Q: What does PBEsol give for Al<sub>4</sub>NiO<sub>8</sub>Pd (space group F-43m) (remark: doubtful)?
A: The electronic DOS in a window of about ±0.4 eV centered on the Fermi energy is 0.429 states/eV per atom, the maximum local spin moment is 1.446 μ_B and the E<sub>mix</sub> (ref. NiAl<sub>2</sub>O<sub>4</sub> and PdAl<sub>2</sub>O<sub>4</sub>, both Fd-3m) is 12.57 meV/atom.

Task: estimate the LDA result for AgAu<sub>2</sub>Li (space group F222).
Answer: electronic DOS in a window of about ±0.4 eV centered on the Fermi energy 0.249 states/eV per atom and E<sub>mix</sub> (ref. LiAg<sub>3</sub> and LiAu<sub>3</sub>, both I4/mmm) -28.31 meV/atom

Task: estimate the r2SCAN result for the neutral point defect C<sub>i</sub> in delta-HfN (supercell of 32 atoms).
Answer: electronic DOS in a window of about ±0.4 eV centered on the Fermi energy 0.260 states/eV per atom

Task: estimate the LDA result for Fe3Co (space group R-3m).
Answer: electronic DOS in a window of about ±0.4 eV centered on the Fermi energy 1.134 states/eV per atom, spin polarisation of the electronic states near the Fermi level -5.34 % and maximum local spin moment 2.173 μ_B

Task: estimate the PBE result for I substituting for Te (next to 1 Hf and 2 Zr) in a sheet of HfZrNbTe6 (1 in 18) (remark: doubtful).
Answer: electronic DOS in a window of about ±0.4 eV centered on the Fermi energy 0.506 states/eV per atom

Q: What does r²SCAN+rVV10 give for the point defect Co<sub>V</sub> in MoN<sub>2</sub>V (space group P6<sub>3</sub>/mmc) (1-in-8 replacement)?
A: The electronic DOS in a window of about ±0.4 eV centered on the Fermi energy is 0.341 states/eV per atom, the spin polarisation of the electronic states near the Fermi level is 7.67 %, the total magnetization of the cell is 4.079 μ_B and the maximum local spin moment is 2.251 μ_B.

Task: estimate the optB88-vdW result for alpha-CNb<sub>2</sub> (space group Pnma).
Answer: electronic DOS in a window of about ±0.4 eV centered on the Fermi energy 0.506 states/eV per atom

Task: estimate the r2SCAN result for the neutral point defect Si<sub>C</sub> (next to 4 Si) in C<sub>2</sub>SiW (space group P3m1) (supercell of 32 atoms).
Answer: electronic DOS in a window of about ±0.4 eV centered on the Fermi energy 0.285 states/eV per atom

Q: What does LDA give for AsCuNa (space group P6<sub>3</sub>/mmc) (remark: doubtful)?
A: The electronic DOS in a window of about ±0.4 eV centered on the Fermi energy is 0.530 states/eV per atom.

Task: estimate the GFN1-xTB (tight binding) result for the point defect Ga<sub>Si</sub> (next to 1 C) in CGe<sub>2</sub>Si<sub>3</sub> (space group P3m1) (1-in-12 replacement).
Answer: electronic DOS in a window of about ±0.4 eV centered on the Fermi energy 0.159 states/eV per atom

Task: estimate the r2SCAN result for AsGa<sub>3</sub>PSb (space group P3m1).
Answer: electronic DOS in a window of about ±0.4 eV centered on the Fermi energy 0.028 states/eV per atom

Q: What does PBEsol give for the point defect W<sub>Nb</sub> in C<sub>6</sub>Hf<sub>5</sub>Nb (space group P-3m1) (1-in-4 replacement)?
A: The electronic DOS in a window of about ±0.4 eV centered on the Fermi energy is 0.214 states/eV per atom.

Task: estimate the r²SCAN+rVV10 result for the neutral point defect C<sub>i</sub> in C<sub>2</sub>MoNb (space group P-3m1) (supercell of 36 atoms).
Answer: electronic DOS in a window of about ±0.4 eV centered on the Fermi energy 0.495 states/eV per atom

Q: What does LDA give for a 2D slab of BrCl<sub>7</sub>Ta<sub>3</sub> (remark: doubtful: the average over energy may be far from the value at the Fermi level itself, and can even change the other way)?
A: The electronic DOS in a window of about ±0.4 eV centered on the Fermi energy is 0.247 states/eV per atom.

Q: What does r²SCAN+rVV10 give for Ge<sub>3</sub>Si<sub>2</sub>Sn (space group P3m1)?
A: The electronic DOS in a window of about ±0.4 eV centered on the Fermi energy is 0.064 states/eV per atom.

Task: estimate the LDA result for the point defect Ti<sub>Cr</sub> (7-fold site) in Cr<sub>5</sub>Te<sub>8</sub> (space group C2/m) (1-in-10 replacement).
Answer: electronic DOS in a window of about ±0.4 eV centered on the Fermi energy 0.536 states/eV per atom, spin polarisation of the electronic states near the Fermi level 14.78 %, total magnetization of the cell 14.08 μ_B and maximum local spin moment 2.614 μ_B

Q: What does LDA give for Si<sub>5</sub>Sn<sub>3</sub> (space group P3m1)?
A: The electronic DOS in a window of about ±0.4 eV centered on the Fermi energy is 0.075 states/eV per atom.

Q: What does TPSS give for LiAg3 (space group P63/mmc)?
A: The electronic DOS in a window of about ±0.4 eV centered on the Fermi energy is 0.298 states/eV per atom.

Q: What does PBE give for the point defect Pt<sub>Ru</sub> in LaRu<sub>2</sub>Si<sub>2</sub> (space group I4/mmm) (1-in-10 replacement)?
A: The electronic DOS in a window of about ±0.4 eV centered on the Fermi energy is 0.468 states/eV per atom.

Task: estimate the r2SCAN result for the point defect La<sub>Sr</sub> in Li<sub>2</sub>Sr (space group Fd-3m) (1-in-16 replacement).
Answer: electronic DOS in a window of about ±0.4 eV centered on the Fermi energy 0.758 states/eV per atom

Q: What does PBE give for a neutral Ti interstitial in Ti (space group Fm-3m) (27-atom cell)?
A: The electronic DOS in a window of about ±0.4 eV centered on the Fermi energy is 1.574 states/eV per atom.

Q: What does LDA give for Bi substituting for Te (site 6 of 8) in W3MoTe8 (space group Pm) (12.5% Bi)?
A: The electronic DOS in a window of about ±0.4 eV centered on the Fermi energy is 0.377 states/eV per atom.

Q: What does r²SCAN+D3(BJ) give for the point defect P<sub>S</sub> in MoNbSSe<sub>3</sub> (space group P3m1) (1-in-4 replacement)?
A: The electronic DOS in a window of about ±0.4 eV centered on the Fermi energy is 0.327 states/eV per atom.

Task: estimate the PBEsol result for CNVZr (space group P3m1).
Answer: electronic DOS in a window of about ±0.4 eV centered on the Fermi energy 0.671 states/eV per atom, spin polarisation of the electronic states near the Fermi level -1.59 % and maximum local spin moment 0.162 μ_B

Q: What does LDA give for the point defect Sb<sub>Ge</sub> in CGePbSi (space group P3m1) (11.1% Sb substitution)?
A: The electronic DOS in a window of about ±0.4 eV centered on the Fermi energy is 0.148 states/eV per atom.

Q: What does LAK give for O substituting for N (site 2 of 2) in TaNbN (space group P31m) (1 in 9)?
A: The electronic DOS in a window of about ±0.4 eV centered on the Fermi energy is 0.399 states/eV per atom.

Q: What does LAK give for rock-salt CTa (space group Fm-3m)?
A: The electronic DOS in a window of about ±0.4 eV centered on the Fermi energy is 0.285 states/eV per atom.

Task: estimate the SCAN result for Si4Sn3Ge (space group P-43m).
Answer: electronic DOS in a window of about ±0.4 eV centered on the Fermi energy 0.024 states/eV per atom

Q: What does revPBE+D3(BJ) give for CuO (space group P6<sub>3</sub>mc)?
A: The electronic DOS in a window of about ±0.4 eV centered on the Fermi energy is 1.054 states/eV per atom.

Q: What does PBE give for AlCo (space group P6<sub>3</sub>/mmc)?
A: The electronic DOS in a window of about ±0.4 eV centered on the Fermi energy is 0.855 states/eV per atom, the spin polarisation of the electronic states near the Fermi level is -26.65 % and the maximum local spin moment is 0.603 μ_B.

Q: What does r2SCAN give for the point defect P<sub>As</sub> in ThCr2Si2-type As<sub>2</sub>BaRh<sub>2</sub> (1-in-10 replacement)?
A: The electronic DOS in a window of about ±0.4 eV centered on the Fermi energy is 0.665 states/eV per atom.

Q: What does PBEsol give for a neutral B-on-C antisite in Sc2BC2 (space group I4/mmm) (under -0.75% of biaxial strain in the (001) plane, 25-atom cell)?
A: The electronic DOS in a window of about ±0.4 eV centered on the Fermi energy is 0.365 states/eV per atom.